Simulation summary

Crystal; Space group; Functional; Surface energy [J/m²]
LiCa3Ga3(001) surface; C2/m; PBEsol; 0.74
LaPd5(11-20) surface; P6/mmm; r2SCAN; 1.41